Formula, Symmetry, System, Theory, Remark, Result
Sc2CoIn, "P4/mmm, No. 123", -, MACE-MPA-0 (machine-learned potential), -, elastic stiffness c44 51.57 GPa; ν (Hill average) 0.308; polycrystalline longitudinal elastic wave velocity v_l 4.818 km/s; transverse acoustic velocity v_T in polycrystalline form 2.538 km/s; Debye temperature Θ_D from the average sound velocity 317.1 K
Sr2AgAuBi2, "P-4m2, No. 115", -2% uniaxial deformation along [100], r2SCAN meta-GGA, -, strain energy 1.871 meV per atom; uniaxial stress (tension positive) -1.002 GPa
C8H8OS2, "P-1, No. 2", under biaxial strain of +1% in the (001) plane, r2SCAN+D3(BJ), -, distance from carbon to the furthest atom in its first coordination sphere 1.504 Å; out-of-plane strain normal to (001) -0.395 %
Hf2TaZrS8, "P3m1, No. 156", -, r2SCAN+rVV10, -, bulk elastic modulus 40 GPa
ordered TaW0.8Mo0.2, "P4/mmm, No. 123", -, HISS, -, density of electronic states g(E) within roughly 0.2 eV on either side of the Fermi level 0.622 states/eV per atom
SnCdSeTe, "P63mc, No. 186", at the lattice parameters of SnZnSeTe, r2SCANh, -, calculated energy gap 0.8 eV
ordered Cs0.5Na0.5CdSb, "P-3m1, No. 164", -, OFR2, -, density of electronic states g(E) within roughly 0.2 eV on either side of the Fermi level 0.072 states/eV per atom
ordered In0.5Ga0.5P0.5Sb0.5, "Pmmm, No. 47", -, HSE06 hybrid DFT, doubtful: it includes the strain energy of another functional's geometry, ΔH_f 0.3 eV per atom